{"compound": "ordered Mg0.2Cd0.8Se(310) surface", "space_group": "I-4", "method": "r2SCAN+rVV10", "surface energy per unit area [J/m2]": 0.6}